DFT results

Crystal	Symmetry	Functional	Incompressibility [GPa]
Nb2Mn	I4/mmm	r2SCAN	209
BaRhSn4	Cmcm	r²SCAN+rVV10	66
Sr7CoTi6Ir2O24	Cm	r2SCAN	171
Sr3Pd4P4	Immm	r2SCAN	93
CaNi5	P6/mmm	r2SCAN	139
TaNbSe	P4/nmm	r²SCAN+D4	77
Mg8Sn	I4/mmm	r2SCAN	42
ScTi2N2	C2/m	r2SCAN	180